r²SCAN predicts that Tb₃Sb₅O₁₂ (No. 217) has a density ρ of 6.71 g/cm^3 and a signed distance to the hull of all other phases (positive above) of -46 meV per atom. r²SCAN predicts that Fe₅Al₄ (No. 139) has a density ρ of 5.53 g/cm^3, a signed distance to the hull of all other phases (positive above) of 71 meV per atom, an E_coh of 4.36 eV atom⁻¹ and a density of states at the Fermi energy of 0.49 per eV per atom. r²SCAN predicts that ZrNbB4 (P6/mmm) has a density ρ of 6.47 g/cm^3, a signed distance to the hull of all other phases (positive above) of -3 meV per atom, an E_coh of 7.04 eV atom⁻¹ and a density of states at the Fermi energy of 0.23 per eV per atom. r²SCAN predicts that BiScTe₃ (No. 160) has a density ρ of 6.33 g/cm^3, a signed distance to the hull of all other phases (positive above) of 26 meV per atom and an E_coh of 3.46 eV atom⁻¹. r²SCAN predicts that CaCd₃O₄ (No. 65) has a density ρ of 6.95 g/cm^3 and a signed distance to the hull of all other phases (positive above) of 2 meV per atom. r²SCAN predicts that ScZrPb (P4/nmm) has a density ρ of 7.80 g/cm^3, a signed distance to the hull of all other phases (positive above) of -22 meV per atom, an E_coh of 4.66 eV atom⁻¹ and a density of states at the Fermi energy of 0.45 per eV per atom. r2SCAN+U predicts that WO(PO4) (Pna21) has a density ρ of 4.99 g/cm^3 and a signed distance to the hull of all other phases (positive above) of 6 meV per atom. r2SCAN+U gives BeGeN2 (Pna21) a density ρ of 4.96 g/cm^3 and a signed distance to the hull of all other phases (positive above) of -161 meV per atom. r²SCAN gives BaAuSn (No. 44) a density ρ of 8.54 g/cm^3, an E_coh of 3.71 eV atom⁻¹ and a density of states at the Fermi energy of 0.272 per eV per atom. r²SCAN predicts that chalcopyrite CuGaTe2 (I-42d) has a density ρ of 5.90 g/cm^3, a signed distance to the hull of all other phases (positive above) of -36 meV per atom and an E_coh of 3.16 eV atom⁻¹. Measurements on it find a density of 5.99 g/cm³ (chalcopyrite) and a cohesive energy of 3.239 eV per atom (heat of atomization). r²SCAN predicts that TiVN (No. 129) has a density ρ of 5.69 g/cm^3, a signed distance to the hull of all other phases (positive above) of -23 meV per atom, an E_coh of 6.06 eV atom⁻¹ and a density of states at the Fermi energy of 0.43 per eV per atom. r²SCAN predicts that Zr9C2N4 (P-3c1) has a density ρ of 6.75 g/cm^3, a signed distance to the hull of all other phases (positive above) of 103 meV per atom, an E_coh of 7.00 eV atom⁻¹ and a density of states at the Fermi energy of 0.72 per eV per atom.